{"formula": "CSL Σ3 asymmetric tilt grain boundary (111̄)/(1̄1̄5), common axis [11̄0], in fcc aluminum", "xc": "DFT-r2SCAN", "remark": "not checked against measurements; the work of separation may be too high", "W_sep (work of separation) [J/m2]": 1.54}
{"formula": "fluorine-passivated α-Al₂O₃(0001) with 15.3 fluorine atoms per nm²", "case": "ligand transfer F* + AlCl(CH3)2 → CH3* + AlFCl(CH3), which hands CH3 to a top Al atom (originally bonded to 3 O and 3 F), 1.37 nm² surface cell", "xc": "transition-state theory on r2SCAN+rVV10", "remark": "this method missed its lab check on barriers; a surface atom is also pulled from its site; the products lie above the transition state", "log10 of the rate in s⁻¹ at which a free site reacts over the barrier with the gas at 1 Torr, 150 °C": -16.3, "log10 of the rate in s⁻¹ at which a free site reacts over the barrier with the gas at 1 Torr, 250 °C": -13.1, "log10 of the rate in s⁻¹ at which a free site reacts over the barrier with the gas at 1 Torr, 350 °C": -11.0, "lg(k/s⁻¹) at 150 °C, reactant already adsorbed": -8.1, "lg(k/s⁻¹) at 250 °C, reactant already adsorbed": -4.2, "lg(k/s⁻¹) at 350 °C, reactant already adsorbed": -1.6}
{"formula": "bare Cu(111)", "case": "reaction Ru(EtCp)(NC4H4) → Ru(NC4H4)* + EtCp* (Ru(EtCp)(NC4H4) = (ethylcyclopentadienyl)(pyrrolyl)ruthenium), 0.88 nm² cell", "xc": "r2SCAN+rVV10", "remark": "this method missed its lab check on barriers; crowded by its periodic images; the saddle may be that of another motion", "transition-state energy relative to the separated reactants [eV]": 0.81}
{"formula": "amorphous In-Ga-Zn oxide (In:Ga:Zn = 2:1:2)", "case": "In atom (neighbours O at 2.08, 2.09, 2.11, 2.28 and 2.34 Å; nearest metal Zn at 3.04 Å; 4.16 Å from the defect) at an O vacancy (charge +1; the missing O was bonded to 1 In and 3 Zn; nearest metals Zn at 1.5 Å, Zn at 2.1 Å, In at 2.5 Å, Zn at 3.5 Å and Ga at 3.6 Å)", "xc": "LAK on r2SCAN geometries", "remark": "not checked against measurements; a learned potential made the glass; it may ionize in a larger cell; the isotropic part lacks core polarization; this form is never the stable one in HSE06", "¹¹⁵In Fermi contact hyperfine coupling [MHz]": 70.1, "smallest-magnitude principal value of the ¹¹⁵In hyperfine tensor [MHz]": 69.0, "principal ¹¹⁵In hyperfine coupling constant of intermediate magnitude [MHz]": 69.7, "principal hyperfine parameter A_ii of ¹¹⁵In (largest in magnitude) [MHz]": 71.6}
{"formula": "H-passivated Si(001)-(2×1)", "case": "reaction Si3H8(g) + H* → SiH3* + Si2H6(g) (exchange with a surface group; the molecule's Si atom gives one of its own H atoms to the leaving group, and takes the surface's) at a surface Ge atom next to Ge, 2.36 nm² surface cell", "xc": "transition-state theory on rev-vdW-DF2//r2SCAN+rVV10", "remark": "not checked against measurements", "decadic logarithm of the rate per available site in 1/s, from the gas phase over the barrier, at 1 Torr and 400 °C": -8.5, "decadic logarithm of the rate per available site in 1/s, from the gas phase over the barrier, at 1 Torr and 600 °C": -6.1, "decadic logarithm of the rate per available site in 1/s, from the gas phase over the barrier, at 1 Torr and 800 °C": -4.6, "decadic logarithm of the rate per available site in 1/s, from the gas phase over the barrier, at 1 Torr and 1000 °C": -3.5, "common logarithm of the rate constant in s⁻¹ for the adsorbed reactant to cross the barrier at 400 °C": 0.5, "common logarithm of the rate constant in s⁻¹ for the adsorbed reactant to cross the barrier at 600 °C": 3.4}
{"formula": "Ti-substituted ZrO₂ with the tetragonal P42/nmc structure and an Ti cation fraction of 6.25%", "case": "in-plane lattice fixed to the polar phase's (111) plane at +2% biaxial strain, most stable orientation of this phase, one Zr₃₀Ti₂O₆₄ special quasirandom structure", "xc": "r2SCAN+rVV10", "remark": "the tetragonal cell is distorted, and is tetragonal only on average", "effective coordination number (ECN) of Ti": 4.9, "mean Ti bond length [Å]": 1.932, "effective coordination number (ECN) of Zr": 6.3, "mean Zr bond length [Å]": 2.139, "effective coordination number (ECN) of O": 3.1, "mean O bond length [Å]": 2.122}
{"formula": "self-trapped-hole peroxide state (q = +2) in a-In-Ga-Zn-O with In:Ga:Zn = 1:1:2", "case": "within a few Å of an O site at E_V, initially d(O–Ga) = 1.84 Å and d(O–Zn) = 1.91, 1.97 Å", "xc": "DD-PBE0", "remark": "a learned potential made the glass; not checked against measurements, and a related check on crystals missed; one site in one model", "trap depth E_c − E_t (0/2+) [eV]": 2.16, "trap level E_t − E_v (0/2+) [eV]": 1.22}
{"formula": "c-In₂O₃", "case": "Ptᵢ center", "xc": "DFT-HSE06", "nearest-neighbor Pt-O distance (charge state +4) [Å]": 2.03, "nearest-neighbor Pt-O distance (charge state +2) [Å]": 1.95}